Calculated properties

formula	symmetry	case	theory	remark	result
β-Ga2O3	-	O self-interstitial paired with H at an interstitial site, net magnetization 0 μB (q = +1), 1 μB (q = 0)	DD-r2SCAN	a lower electronic state was found; one charge is never the lowest (negative U); one vibration describes it poorly; from an extrapolated curve; such barriers missed their lab check, and real ones can be far lower	classical electron capture barrier at charge +1 from the configuration coordinate diagram 0.70 eV; Marcus activation energy for electron capture by the defect in charge state +1 0.41 eV
C-type Sc2O3	-	O vacancy defect paired with Sc-site Mg, ground-state configuration in each charge state	DFT (r2SCAN)	the supercell may bias an open shell's anisotropy; not checked against measurements	biaxial strain coefficient of the defect formation energy ((001) plane, tensile positive), lowest value over all orientations, charge state 0 12 meV/%; maximum dE_f/dε over defect orientations for biaxial tensile strain in the (001) plane, charge state 0 26 meV/%; minimum ∂E_form/∂ε over orientations, uniaxial tension along [110] with lateral relaxation, charge state 0 -9 meV/%; highest slope of formation energy vs. tensile strain among defect orientations, uniaxial stress along [110], charge 0 23 meV/%
P-substituted ZnSe (F-43m, 3.12% P occupancy on the Se site, 6.9×10²⁰ cm⁻³)	-	neutral dopants arranged periodically, fixed undoped r2SCAN cell, without spin-orbit interaction	TASK on r2SCAN geometries	the same calculation in HSE06 missed its lab check	absorption-edge blueshift 0.193 eV; optical effective mass of the valence-band holes 0.714 m_0; bare plasma energy 1.15 eV
(10-10)-cut slab of B4 (wurtzite, P63mc) AlN with 6 cationic layers and vacuum on both sides	-	1 Y_Al in a bare 3×2 cell of 92 Å², dopants in the first cation layer	r2SCAN+rVV10	not checked against measurements	mean effective coordination number (ECoN) of Y 3.0; average Y bond length 2.163 Å; average net Bader charge per Y atom 1.99 e; change in bond vectors far from the dopant atoms (mean) 0.00 Å
C	Fd-3m	Be on C's site next to Be on C's site, charge 0, spin 1, about C3v symmetry, nucleus: C with 4 C at 1.54 to 1.55 Å, 2.46 Å from the atom with the most spin, mean of 3 alike	DD-PBE0 on HSE06 geometries	-	A_iso(¹³C) 5.42 MHz; axial component b of the carbon-13 hyperfine tensor (A∥ = a + 2b) 1.70 MHz; spin-up minus spin-down electron count in the atom's Voronoi cell 0.023 electrons
prereaction complex for the insertion SiH2Cl2(g) + GeH2(g) → GeH3SiHCl2(g)	-	spin multiplicity 1	PW6B95-D3(BJ)//ωB97X-D3(BJ)	not checked against measurements	298 K enthalpy referenced to the isolated reactants -39.3 kJ/mol
the aqueous oxidation of the Si-H bond of Si(SiH3)2F-H (a cluster model of silicon) by ClO⁻	-	3 further explicit waters, etchant at 1 mol/L, multistep oxidation	DLPNO-CCSD(T)/CBS//B3LYP-D4 plus ωB97M-V/SMD solvation	this method missed its lab check; no saddle was found, so a constrained structure stands in for it	activation free energy from the separated reactants to the first transition state (Si–O bond formation) at 25 °C 43.1 kJ/mol
SiOC(CF3)(CHC(CF3)(O)) adsorbed on the Rh(100) surface	-	-	rev-vdW-DF2	-	net adsorbate charge (Bader partitioning of the electron density) -0.01 e; ΔΦ upon adsorption (1 adsorbate per 1.82 nm²) 0.32 eV; highest harmonic wavenumber of the adsorbate 3090 cm^-1
zinc-blende GeSi	F-43m	interstitial C, ordered model, charge +1, 1 unpaired electron, no free-carrier scattering, 1e20 defects/cm³	r2SCAN + T-matrix and Boltzmann transport	this method missed its lab check on dopants that give free carriers; leaves out scattering by the defect's spin or reorientation; the real, disordered material conducts heat much less well	average phonon-defect scattering rate at 0.5 THz due to force-constant changes only 0.032 ns⁻¹; average phonon-defect scattering rate at 1 THz due to force-constant changes only 0.64 ns⁻¹; average phonon-defect scattering rate at 1.5 THz due to force-constant changes only 6.1 ns⁻¹; average phonon-defect scattering rate at 2 THz due to force-constant changes only 80 ns⁻¹; average phonon-defect scattering rate at 3 THz due to force-constant changes only 66 ns⁻¹; average phonon-defect scattering rate at 4 THz due to force-constant changes only 56 ns⁻¹
the transition state of the gas-phase protolysis SiCl3OH + H2O → SiCl2(OH)2 + HCl	-	singlet path	ωB97X-D3(BJ)	-	forming H–Cl bond length 1.82 Å; MBO(H···Cl) for the bond being formed 0.29
a regular Si-O bond near the interface of SiO2 on the polar faces of Al0.25Ga0.75N	-	1.6 Å into the amorphous SiO2 from interface 1, the metal face, (0001), of Al0.25Ga0.75N against SiO2, total charge 0, reaction: Si-O + H2O → Si-OH + H-O	HISS	one path at one site in one model; may include a change elsewhere in the stack; not checked against measurements	reverse reaction barrier 3.13 eV
beta-SiC	-	Si-site Zn, 3C polytype, charge -1, spin 1/2, about C3v symmetry, nucleus: Si with 4 C at 1.86 to 1.90 Å, 1.86 Å from the atom with the most spin, mean of 3 alike	hybrid DFT (HSE06)	-	spin-up minus spin-down electron count in the atom's Voronoi cell 0.004 electrons; PAW-sphere s spin population of the atom -0.003 electrons; atomic p spin population ρp (PAW sphere) -0.006 electrons; atomic d spin population ρd (PAW sphere) 0.009 electrons
cubic Y2O3	Ia-3, No. 206	O-site N, net magnetization 1 μB (q = 0), 0 μB (q = -1)	DFT (r2SCAN)	such energies were too low in their lab check	Eem for electron capture at q = 0 (vertical, if radiative) 1.95 eV; vertical electron photoionization energy of the defect in charge state -1 3.92 eV
amorphous In-Zn oxide (In:Zn = 1:3)	-	Zn atom (neighbours O at 1.97, 2.00 and 2.09 Å; H at 1.67 Å; nearest metal Zn at 2.88 Å; 1.67 Å from the defect) at an O vacancy with one H 2.2 Å away (charge -1; as H on metal; the missing O was bonded to 1 In and 3 Zn; the metals nearest to the vacant site are Zn at 1.6 Å, In at 1.9 Å, Zn at 2.1 Å, Zn at 2.2 Å and Zn at 3.2 Å)	LAK ΔSCF on r2SCAN geometries	not checked against measurements; a learned potential made the glass; the structure isn't a minimum in HSE06; it may ionize in a larger cell; metals trap two of the electrons, and in HSE06 such forms are almost never as stable as charge +1; without the cell's charged background, about 0.2 eV higher per unit of positive charge	EB(Zn 2p) − ⟨EB(Zn 2p, defect-free film)⟩ 0.14 eV
the reaction HCOOH* → HCOO* + H* on Mo(321) precovered with 3.0 (CH3)3CN per nm²	-	1.67 nm² cell	harmonic transition-state theory on rev-vdW-DF2	this method missed its lab check on clean surfaces' barriers; the layer rearranges into a lower form than its reference; the layer has a lower arrangement that the search missed; counts from the reactant's rearranged layer; the search may have missed a lower arrangement of the layer	log10(k1/s⁻¹), forward step, T = 200 °C 10.6; log10(k1/s⁻¹), forward step, T = 300 °C 11.0; log10(k1/s⁻¹), forward step, T = 400 °C 11.4
layer of (001)-oriented m-HfO2 with an amorphous SiO2 underlayer	-	added N atom (bonded to 1 Si at 1.67 Å and 2 Hf at 2.10 Å; 0.3 Å into the monoclinic HfO2 from the interface) at an O vacancy with added N (charge -1; 0.3 Å into the monoclinic HfO2 from the interface) in a stack	hybrid DFT (HSE06)	one small model of the interface	ground-state IAO charge of N -1.03 e
VN	P-6m2	Ni migration by the vacancy mechanism, on V's site, paired with a vacancy of V	RPBE on r2SCAN geometries	not checked against measurements; activation energies built on it missed their lab check	in-plane migration barrier, (001) plane 2.11 eV; upper limit on the migration energy for diffusion in all three dimensions 2.70 eV; energy of the highest solute–vacancy exchange transition state above the lowest-energy solute–vacancy pair 1.72 eV
amorphous indium-gallium oxide (1:2 In:Ga)	-	O atom (bonded to 2 In and 1 Ga; 2.39 Å from the defect) at interstitial H (charge -1; as H on metal; nearest metals Ga at 1.8 Å, In at 2.0 Å, In at 2.7 Å, Ga at 3.2 Å and In at 3.4 Å)	LAK on r2SCAN geometries	such values missed their lab check; a learned potential made the glass; usually not the lowest form at this charge	NQCC C_Q for ¹⁷O 3.82 MHz
polar orthorhombic (Pca21) Hf0.5Zr0.5O2 with Gd on 6.25% of the cation sites, Ge on 3.12% of the cation sites and compensating vacancies on 1.56% of the O sites	-	stress-free, one quasi-random Zr15Hf14Gd2GeO63 cell, single domain, axis 1 the long one and 3 along the polarization as counted from fluorite	DFT (LDA)	not checked against measurements; functionals disagree widely	piezoelectric tensor component e33 -1.38 C m⁻²
cubic Pt	Fm-3m, No. 225	step along [011] on the (100) surface, no reconstruction, monolayer-high	DFT-PBEsol	not checked against measurements; not converged with the slab's thickness or the k-mesh; fitted to a few narrow terraces	step-step interaction coefficient A (energy per unit length A/w², terrace width w) 678 meV Å
amorphous indium-gallium oxide (1:5 In:Ga)	-	O atom (bonded to 1 In and 2 Ga; 2.84 Å from the defect) at an O vacancy holding two H (charge 0; as two H on metals; the missing O was bonded to 1 In and 2 Ga; nearest metals Ga at 2.0 Å, In at 2.0 Å, Ga at 2.4 Å, Ga at 3.0 Å and Ga at 3.2 Å)	DFT (r2SCAN)	not checked against measurements; a learned potential made the glass; with the core hole its sign may differ	initial-state oxygen 1s core-electron binding energy minus its mean value in the film without defects -0.07 eV; ΔEB(O 1s, initial state) with respect to the same site in the defect-free cell -0.03 eV
otherwise H-covered Ge(001)-2×1	-	reaction SiH2Cl2(g) → SiH2Cl* + Cl* (dissociative adsorption; SiH2Cl goes to the Ge atom and Cl to the B atom) at the two atoms of one dimer (bare Ge and bare B), 2.56 nm² cell	transition-state theory on rev-vdW-DF2//r2SCAN+rVV10	r2SCAN+rVV10 missed its lab check on barriers	decadic logarithm of the rate per available site in 1/s, from the gas phase over the barrier, at 1 Torr and 300 °C 0.4; decadic logarithm of the rate per available site in 1/s, from the gas phase over the barrier, at 1 Torr and 400 °C 0.5; decadic logarithm of the rate per available site in 1/s, from the gas phase over the barrier, at 1 Torr and 500 °C 0.7; log10(k/s⁻¹) from the adsorbed state at 300 °C 8.5; log10(k/s⁻¹) from the adsorbed state at 400 °C 9.0; log10(k/s⁻¹) from the adsorbed state at 500 °C 9.3
rutile SnO2(110), initially clean, with 4.7 adsorbed H per nm²	-	reaction 1/2 H2(g) → H(surface), periodic surface cell, 1.29 nm² in area	HSE06//r2SCAN+rVV10	not checked against measurements; a rebuilt layer, which a real surface needn't reach; electrons probably enter the slab's conduction band, so it's sensitive to the cell and method; its electronic state is in doubt; sensitive to the slab's thickness	mean reaction energy between zero coverage and this coverage -0.83 eV; mean ΔE_rxn from 3.1 nm⁻² up to this coverage -0.60 eV
HfZrO4	Pc	F on O's site next to interstitial H, on the O site with 1 Hf + 2 Zr neighbours at a mean 2.11 Å, net spin 0 μB at charge +2 and 1 μB at charge +1	DFT (r2SCAN)	one charge is never the lowest (negative U); the pair isn't bound at some charges	configuration-coordinate difference ΔQ between the q = +2 and q = +1 equilibrium geometries 1.69 amu^½ Å; maximum displacement of any atom between the q = +2 and q = +1 geometries 0.17 Å
bixbyite In2O3	Ia-3, No. 206	In vacancy defect paired with In-site Ga, 6-fold O-coordinated In site (mean distance 2.19 Å) and 6-fold O-coordinated In site (mean distance 2.19 Å), total magnetic moment 3 μB for q = +2 and 2 μB for q = +1	hybrid DFT (HSE06)	the same atoms are lower as another defect; the host also self-traps holes; such energies were too low in their lab check	vertical valence-band-to-defect transition energy, initial charge +2 1.64 eV
reaction [Ru(C2H3O2)2(H2O)4]⁺(aq) ⇌ [Ru(C2H3O2)2(OH)(H2O)3](aq) + H⁺(aq)	-	ligand, in any protonation state: acetate	LC-ωPBE-D3(BJ)/SMD//B3LYP-D4 with no outer waters and a literature proton hydration energy	the same calculation in ωB97M-V/SMD missed its lab check; the method's mean absolute error on like measurements is 4.1 log units	pKa value at 25 °C 2.3
amorphous multicomponent oxide with In, Ga and Zn cations in a mole ratio of 2:1:2	-	O atom (of a hydroxyl; neighbours Zn at 2.00 Å (which has 4 O), Zn at 2.05 Å (4 O), Zn at 2.06 Å (4 O); H at 0.980 Å; 0.98 Å from the defect) at interstitial H (charge -1; as a hydroxyl; nearest metals Zn at 2.3 Å, Zn at 2.4 Å, In at 2.4 Å, Zn at 2.5 Å and Ga at 3.3 Å)	HSE06 ΔSCF on r2SCAN geometries	a learned potential made the glass; it may ionize in a larger cell; metals trap two of the electrons, and in HSE06 such forms are almost never as stable as charge +1; without the cell's charged background, about 0.2 eV higher per unit of positive charge	EB(O 1s) − ⟨EB(O 1s, defect-free film)⟩ 1.54 eV
Si	Fd-3m	Au on Si's site at the Frank partial of vacancy type, Burgers vector 1/3⟨111⟩, line along ⟨110⟩, fault plane (111), core structure: 5/7 ring, with every atom fourfold, one defect per 15.4 Å of line	HSE06 on r2SCAN geometries	not checked against measurements	stable q (core site, EF − EV = Eg/2) -1 e; equilibrium charge state q in the bulk for EF = E_VBM + Eg/2 0.00 e; charge transition level ε(0/-1) at the dislocation core, relative to the bulk VBM 0.35 eV; (+1/0) transition level above the bulk valence band maximum for the defect in bulk material 0.26 eV; (0/-1) transition level above the bulk valence band maximum for the defect in bulk material 0.67 eV
amorphous SiO2 with 4.1 OH per nm²	-	etch step (*O)Si(OH)3 + H2O(g) + H2O(g) → *OH + H2O(g) + Si(OH)4(g) (H2O breaking the last Si-O back bond, with a second H2O as the proton's relay; once the site has reacted with 1 H2O), at a site where one Si atom starts bonded to O at 1.61, O at 1.62, O at 1.63, O at 1.64 Å, 1.45 nm² cell	transition-state theory on RPBE//r2SCAN+rVV10	r2SCAN+rVV10 missed its lab check on barriers; a higher saddle may lie on the way; one patch of a glass that a learned potential made; one site of one small amorphous model; the surface is metastable, as it has a lower form	log10(k/s⁻¹) from the adsorbed state at 25 °C -23.3; log10(k/s⁻¹) from the adsorbed state at 250 °C -8.4
iridium(111) carrying a quarter monolayer of oxygen in fcc hollows, (2×2)	-	band of the bend of CH bonded to two C and Ru (mixed with the C-C stretch of CH bonded to two C and Ru; C-C stretch of CH2 bonded to two C; the highest in wavenumber of 6 such; one mode per cell) at the reacting site after the step Ru(EtCp)2 → C14H17Ru* + H* (Ru(EtCp)2 dissociates at a C-H bond of an ethyl's CH3), computational cell 1.0 nm² in area	r2SCAN+rVV10	not checked against measurements; the product may have lower forms	per-cell infrared absorption intensity for light polarized normal to the surface 0.5 km/mol
AlN	-	Al vacancy defect paired with Al-site Ge, charge -1, spin 1/2, about Cs symmetry, nucleus: Al with 4 N at 1.87 to 1.91 Å, 1.87 Å from the atom with the most spin	hybrid DFT (HSE06)	the isotropic part lacks core polarization	isotropic component of the aluminum-27 hyperfine interaction -28.8 MHz; ²⁷Al anisotropic hyperfine constant b (A∥ = a + 2b) 1.02 MHz
CH3CH2I* → CH3CHI* + H* step on ruthenium(0001) carrying 3.1 preadsorbed N,N'-dimethylacetamidinate (Me-amd) ligands per nm²	-	1.59 nm² cell, Me-amd: N,N'-dimethylacetamidinate	RPBE//rev-vdW-DF2	the barrier may be too high, as the path starts above the reactants' lowest state; further bonds break past the saddle; the reactant is unbound in this method, so this means little	forward activation barrier from the adsorbed reactant 2.11 eV